C replacing O near the interface of an amorphous Al2O3 layer on amorphous InGa3Zn2O8, 1.8 Å into the a-InGa3Zn2O8 from interface 1; DFT-HSE06 (remark: one site in one model; shallow levels aren't counted; includes a wider rearrangement of the stack; its depth differs with its charge); charge state stable throughout the band gap of amorphous InGa3Zn2O8: 6 e
Sn replacing Ga near the interface of an amorphous HfO2 layer on amorphous InGa3Zn2O8, a-InGa3Zn2O8 side, 6.3 Å from interface 1, site with 5 O nearest neighbors; DFT-r2SCAN (remark: one site in one model; shallow levels aren't counted); charge state stable throughout the band gap of amorphous InGa3Zn2O8: 1 e